Computed values

BaCaO₂ in #194
functional: LDA
C13: 62.80 GPa
C33: 212.0 GPa
C44: 60.22 GPa
ν (Hill average): 0.271
longitudinal sound speed in the polycrystalline material: 5.859 km s⁻¹
vt (polycrystal): 3.284 km s⁻¹

CoRuSc₂ in #123
functional: HSE06
C13: 75.08 GPa
C33: 277.5 GPa
C44: 65.37 GPa
ν (Hill average): 0.265
longitudinal sound speed in the polycrystalline material: 6.075 km s⁻¹
vt (polycrystal): 3.433 km s⁻¹

Ca4MgSe5 in R-3m
functional: PBEsol
C13: 34.83 GPa
C33: 93.87 GPa
C44: 40.70 GPa
ν (Hill average): 0.237
longitudinal sound speed in the polycrystalline material: 5.028 km s⁻¹
vt (polycrystal): 2.953 km s⁻¹

AgCd2AlSe4 in I-42m
functional: PBEsol
C13: 49.60 GPa
C33: 67.08 GPa
C44: 23.28 GPa
ν (Hill average): 0.364
longitudinal sound speed in the polycrystalline material: 3.826 km s⁻¹
vt (polycrystal): 1.767 km s⁻¹

PbS₄Sr₃ in #123
functional: LDA
C13: 18.94 GPa
C33: 141.0 GPa
C44: 22.10 GPa
ν (Hill average): 0.257
longitudinal sound speed in the polycrystalline material: 4.681 km s⁻¹
vt (polycrystal): 2.676 km s⁻¹

Li₂MgSnTe₄ in #82
functional: PBEsol
C13: 22.26 GPa
C33: 34.01 GPa
C44: 12.98 GPa
ν (Hill average): 0.342
longitudinal sound speed in the polycrystalline material: 2.921 km s⁻¹
vt (polycrystal): 1.432 km s⁻¹

Au₂BaMg in #166
functional: HSE03
C13: 25.01 GPa
C33: 58.49 GPa
C44: 16.38 GPa
ν (Hill average): 0.302
longitudinal sound speed in the polycrystalline material: 2.873 km s⁻¹
vt (polycrystal): 1.529 km s⁻¹

Pd4Ni in I4/mmm
functional: r2SCAN
C13: 164.3 GPa
C33: 230.9 GPa
C44: 89.21 GPa
largest on-site spin moment: 1.101 Bohr magnetons
ν (Hill average): 0.345
longitudinal sound speed in the polycrystalline material: 4.891 km s⁻¹

Nb3Ru in P4/mmm
functional: PBEsol
C13: 148.8 GPa
C33: 355.1 GPa
C44: 76.20 GPa
ν (Hill average): 0.349
longitudinal sound speed in the polycrystalline material: 5.783 km s⁻¹
vt (polycrystal): 2.787 km s⁻¹

InV₂ in #139
functional: HISS
C13: 97.17 GPa
C33: 225.2 GPa
C44: 120.1 GPa
ν (Hill average): 0.233
longitudinal sound speed in the polycrystalline material: 6.166 km s⁻¹
vt (polycrystal): 3.638 km s⁻¹

CaMgSe2 in P4/mmm
functional: PBEsol
C13: 24.99 GPa
C33: 122.4 GPa
C44: 30.67 GPa
ν (Hill average): 0.232
longitudinal sound speed in the polycrystalline material: 5.165 km s⁻¹
vt (polycrystal): 3.052 km s⁻¹

NiNbAl2 in P4/mmm
functional: r2SCAN
C13: 115.8 GPa
C33: 241.6 GPa
C44: 118.3 GPa
ν (Hill average): 0.263
longitudinal sound speed in the polycrystalline material: 6.866 km s⁻¹
vt (polycrystal): 3.894 km s⁻¹

Li2Sr2PAs in P-6m2
functional: PBEsol
C13: 24.10 GPa
C33: 68.80 GPa
C44: 38.80 GPa
ν (Hill average): 0.177
longitudinal sound speed in the polycrystalline material: 5.093 km s⁻¹
vt (polycrystal): 3.191 km s⁻¹

HfRhPtGa in I-4m2
functional: PBEsol
C13: 167.2 GPa
C33: 322.1 GPa
C44: 65.71 GPa
intraband plasma frequency ωp (isotropic average): 2.479 eV
ħω_p,c: 3.335 eV
orientation-averaged ρλ product: 47.13 10⁻¹⁶ Ω m²

Fe₅Ge in #164
functional: PBEsol
C13: 112.4 GPa
C33: 397.5 GPa
C44: 66.41 GPa
largest on-site spin moment: 2.409 Bohr magnetons
ν (Hill average): 0.334
longitudinal sound speed in the polycrystalline material: 5.968 km s⁻¹

NbW3 in P4/mmm
functional: PBEsol
C13: 185.6 GPa
C33: 487.2 GPa
C44: 115.6 GPa
ν (Hill average): 0.304
longitudinal sound speed in the polycrystalline material: 5.248 km s⁻¹
vt (polycrystal): 2.783 km s⁻¹

Al₂InN₄Sc in #115
functional: PBEsol
C13: 141.7 GPa
C33: 217.8 GPa
C44: 88.85 GPa
ν (Hill average): 0.322
longitudinal sound speed in the polycrystalline material: 7.598 km s⁻¹
vt (polycrystal): 3.890 km s⁻¹

Ag₂Br₆Te in #148
functional: HSE06+D3(BJ)
C13: 12.49 GPa
C33: 26.43 GPa
C44: 8.32 GPa
ν (Hill average): 0.312

GaIn₃S₂Se₂ in #160
functional: PBEsol+D3
C13: 21.52 GPa
C33: 54.00 GPa
C44: 17.52 GPa
ν (Hill average): 0.272

BiBrCa₃Cl₂ in #123
functional: vdW-DF2
C13: 11.06 GPa
C33: 74.34 GPa
C44: 14.37 GPa
ν (Hill average): 0.242
longitudinal sound speed in the polycrystalline material: 4.099 km s⁻¹
vt (polycrystal): 2.393 km s⁻¹

F₆KLaSn in #143
functional: HSE06
C13: 25.84 GPa
C33: 100.3 GPa
C44: 22.54 GPa
ν (Hill average): 0.293
longitudinal sound speed in the polycrystalline material: 3.787 km s⁻¹
vt (polycrystal): 2.049 km s⁻¹

CrIr₃Ni₃V in #187
functional: PBEsol
C13: 176.6 GPa
C33: 513.9 GPa
C44: 110.6 GPa
ν (Hill average): 0.295
longitudinal sound speed in the polycrystalline material: 5.718 km s⁻¹
vt (polycrystal): 3.082 km s⁻¹

AlGeTe₃ in #162
functional: LDA
C13: 10.36 GPa
C33: 29.10 GPa
C44: 6.40 GPa
ν (Hill average): 0.269

In₂SeTe in #99
functional: PBEsol
C13: 31.43 GPa
C33: 40.27 GPa
C44: 9.82 GPa
intraband plasma frequency ωp (isotropic average): 5.997 eV
in-plane Drude plasma frequency: 6.391 eV
ħω_p,c: 5.121 eV